{"compound": "hexagonal Ta5Ge3B (0001) surface", "space_group": "P6_3/mcm", "method": "r2SCAN+rVV10", "E_vac − EF [eV]": 3.8}
{"compound": "Hf2S3", "space_group": "C2/m", "method": "r²SCAN", "degree of elongation of the equilibrium particle shape": 1, "flatness of the equilibrium crystal habit": 1.12, "percentage of total facet area from the dominant form in the equilibrium morphology [%]": 54, "average surface energy γ_avg of the Wulff particle [J/m2]": 0.613, "E_form (5 nm NP) [eV per atom]": -1.653, "equilibrium morphology sphericity": 0.85}
{"compound": "trigonal BaBi2O6 (barium bismuth oxide)", "space_group": "P-31m", "method": "the study of doping limits (r2SCAN, against HSE06's band edges)", "n-type doping limit below the conduction band minimum [eV]": -1.14, "E_pin(p-type) − E_VBM [eV]": 1.31}
{"compound": "orthorhombic Sc4Sb3Se (201) surface", "space_group": "Cmmm", "method": "r2SCAN+rVV10", "specific surface energy [J/m2]": 0.7}